DFT results

formula  space group  functional  900 K conductivity-to-relaxation-time ratio (undoped) [×10¹⁸ per Ω m s]
CsGeTaS₅  P-1  HSE06 with spin–orbit coupling  0.00039